DFT results

Formula & Case & Method & Remark & Result \\
\hline
ferroelectric o-phase (Pca21) Hf$_{0.5}$Zr$_{0.5}$O$_{2}$ (001) layer between two grounded Mo (110) contacts & 8 cation planes thick, ordered alloy, bcc Mo strained to fit the film, abrupt single-domain model, polarization counted from cubic fluorite, with 1/2 O added for each outermost cation at its top interface, polarized toward the top interface & LDA on r2SCAN+rVV10 geometries & not checked against measurements & shift in the top-electrode electron injection barrier, referenced to the stoichiometric interface 0.06 eV \\
single In atom on a free-standing 1H-MoS$_{2}$ sheet one layer thick, with one S vacancy on its upper face, stretched 2% biaxially & - & rev-vdW-DF2 on r2SCAN+rVV10 geometries & the same calculation in r2SCAN+rVV10 missed its lab check; the top is a crossing of two electronic states & transition-state energy for penetration relative to the free atom 3.10 eV; ΔE$_{TS}$ for passing through the sheet (ref. adatom on pristine sheet) 4.67 eV \\
B1-phase GaN with Be occupying 4.17% and Sn occupying 4.17% of cation sites & stress-free, one quasi-random Ga44Be2Sn2N48 cell & r2SCAN+rVV10 & this method missed its lab check & energy relative to the wurtzite phase 857.3 meV per formula unit \\
gas-phase formation of Ta(OH)$_{2}$F$_{3}$ and HF from Ta(OH)F$_{4}$ and H$_{2}$O by protonolysis & - & ωB97X-D3(BJ) & - & r(Ta–O) for the bond formed in the first product 1.89 Å; Mayer bond order between the newly bonded Ta and O atoms in the first product 1.16; charge on Ta in the first product from Hirshfeld population analysis 0.96 e; d(H–F) of the new bond in the second product 0.93 Å; MBO(H–F) for the new bond in the second product 0.97 \\
amorphous Ga-Zn oxide (Ga:Zn = 5:1) & O atom (bonded to 2 Ga and 1 Zn; 2.65 Å from the defect) at an O vacancy (charge 0; the missing O was bonded to 2 Ga and 1 Zn; nearest metals Ga at 1.4 Å, Ga at 1.6 Å, Zn at 2.3 Å, Ga at 2.8 Å and Ga at 3.2 Å) & LAK on r2SCAN geometries & such values missed their lab check; a learned potential made the glass & ¹⁷O quadrupolar coupling constant C_Q 5.72 MHz \\
free-standing Hf$_{0.5}$Zr$_{0.5}$O$_{2}$ slab (parent phase: polar orthorhombic Pca21, orientation: (100), cation layers: 6) & polar axis c, Hf and Zr in alternate planes, 1×2 cell, bare, doped with 1 Ba for Hf and 1 O vacancy per 51 Å² cell, dopants in the second cation layer at the face with the lower vacuum level before doping & one-shot HSE06 on r2SCAN+rVV10 orbitals and geometries & not checked against measurements; includes a lasting rearrangement of the host; the k-mesh can miss a band edge & ionisation energy at the face with the higher vacuum level before doping 8.36 eV; IP (face with the lower vacuum level prior to doping) 7.84 eV; electron affinity at the face with the higher vacuum level before doping 3.14 eV; χ, face with the lower vacuum level pre-doping 2.63 eV; calculated E$_{g}$ (counting any surface states) 5.21 eV \\
non-crystalline Ga$_{2}$O$_{3}$ & Ga atom (bonded to 4 O; 3.18 Å from the defect) at interstitial H (charge -1; as a hydroxyl; nearest metals Ga at 2.4 Å, Ga at 2.5 Å, Ga at 2.7 Å, Ga at 2.9 Å and Ga at 3.2 Å) & HSE06 on r2SCAN geometries & such values missed their lab check; a learned potential made the glass; metals trap two of the electrons; includes a lasting rearrangement of the glass; the sign means little, as η is near 1 & ⁷¹Ga NMR quadrupolar coupling parameter C_Q 8.5 MHz \\
ferroelectric o-phase (Pca21) HfO$_{2}$ (001) layer between two grounded V (110) contacts & 8 cation planes thick, bcc V strained to fit the film, abrupt single-domain model, polarization counted from cubic fluorite & PBEsol on r2SCAN+rVV10 geometries & not checked against measurements & E$_{⊥}$ in the film (normal to the film plane, negative if opposing P) -1.3 MV/cm \\
baddeleyite (ZrO$_{2}$) & fluorine–chlorine defect pair (F$_\text{i}$–Cl$_\text{O}$), charge -1, spin 1/2, on the O site with 3 Zr at a mean 2.09 Å, about C1 symmetry, nucleus: Zr with 7 O at 2.04 to 2.35 Å and 1 Cl at 3.26 Å, 4.01 Å from the atom with the most spin & DFT-HSE06 & hardly checked against measurements for such a metal; much of the isotropic part may be the PAW potential's error; the isotropic part is numerically unsure by about 3 MHz; the orbital term is left out, and may be large; the isotropic part lacks core polarization & zirconium-91 principal hyperfine coupling (smallest in magnitude) 1.66 MHz; zirconium-91 principal hyperfine coupling (intermediate in magnitude) 2.96 MHz; A(⁹¹Zr) principal value (largest in magnitude) 4.84 MHz \\
sphalerite-structure AlN:(Mg,Sn) with 16.7 at.% Mg and 16.7 at.% Sn relative to all cations & stress-free, one quasi-random Al32Mg8Sn8N48 cell & DFT-r2SCAN & not checked against measurements & a-axis lattice constant 4.514 Å \\
aqueous [Sb(C6H5O7)(OH)3]⁻ & octahedral, singlet, ligand bound by 1 alcohol O and 2 carboxyl O, protonated at carboxyl O; ligand, in any protonation state: citrate & ωB97M-V/SMD//B3LYP-D4 with no outer waters & - & highest occupied molecular orbital (HOMO) energy -10.246 eV; lowest unoccupied MO energy (orbital may be spatially diffuse) 0.222 eV; solvation free energy (continuum model) -268.8 kJ mol⁻¹; dipole moment relative to the centre of mass 11.62 D \\
glassy InGaZnO$_{4}$ & reaction In-O + NH3 → In-NH2 + H-O of one molecule with one In-O bond, at one 2.09 Å bond picked for a low transition state, with the attacked In bonded to 5 O, and the leaving O to 1 Zn and 2 In at angles of 93° and 132° to the bond & r2SCAN on r2SCAN+rVV10 geometries & barely checked against measurements; a learned potential made the glass; other bonds change too; probably about 0.2 eV too low, to judge by coupled cluster on molecules; the search is unsure in glasses with a metal; a higher saddle may lie on the way & ΔE‡ relative to the molecule's lowest minimum beside the bond 0.75 eV \\
the reaction SiH3SiH* → SiH3* + SiH* on Mo/Si-terminated tetragonal MoSi2(110) & - & rev-vdW-DF2 & - & d(Si–Si) at the saddle point for the bond being cleaved 3.28 Å; TS imaginary mode frequency with a frozen slab (absolute value) 175 cm-1; total net Bader charge of the adsorbed species in the TS geometry -0.37 e; ZPE(TS) − ZPE(reactant state) 0.01 eV \\
α-cristobalite SiO2(101) with 4.9 single silanols per nm² & O atom (in C4H13N2O3Si; bonded to H and O; accepting an H bond from O, donating an H bond to O) of the adsorbed product of the step O-SiH(NMe2)2* + O3 → O-Si(NMe2)2(OOOH)* (earlier: SiH(NMe2)3 binds at O-H and loses NMe2 as HNMe2), coverage 0.61 per nm² & PBEsol ΔSCF on r2SCAN+rVV10 geometries & its lab check passed, but had no case like this; the product may have lower forms; less sure, as electrons probably drifted into a level that the hole pulls down & O 1s binding energy (referenced to the vacuum level of the adsorbate-free surface, calibrated to one measured line) 539.74 eV; O 1s binding energy shift relative to the substrate peak 1.80 eV \\
clean MgO(100) & ordered monolayer of the alcohol C8H18O (R-OH → RO* + H*, R = octyl, H* on a surface anion), 4.55 molecules per nm², 2 per cell & BEEF-vdW on rev-vdW-DF2 geometries & this kind of calculation missed its lab check; such changes were mostly too negative; protons moved, so the layer isn't quite the equation's product & work function shift ΔΦ on coating (vacuum-level step, excluding band bending) 0.10 eV \\
amorphous indium gallium oxide with an atomic In:Ga ratio of 3:1 & In atom (with a share of the trapped electrons; neighbours O at 2.14, 2.22, 2.24, 2.24 and 2.26 Å; nearest metal Ga at 3.15 Å; 1.98 Å from the defect) at an O vacancy (charge 0; the missing O was bonded to 3 In and 1 Ga; nearest metals Ga at 1.6 Å, In at 2.0 Å, In at 2.3 Å, In at 2.7 Å and Ga at 3.4 Å) & LAK on r2SCAN geometries & such values missed their lab check, which had only other elements; a learned potential made the glass; it may ionize in a larger cell; the sign means little, as η is near 1 & ¹¹⁵In NMR quadrupolar coupling parameter C_Q -98 MHz; asymmetry parameter of the nuclear quadrupole interaction 0.89 \\